DFT results

atomic S adsorbed on TiN(111), with a full layer of NH in the places of the next N, θ = 1.08 nm⁻²; r2SCAN+rVV10 (remark: an idealized termination; a bond of the surface opens); min. d(S–Ti), adsorbate S to surface Ti: 2.13 Å